When a two-dimensional structure of hexagonal MoTe2 (3L) is calculated with r2SCAN+rVV10, the cleavage energy is 0.38 J m⁻².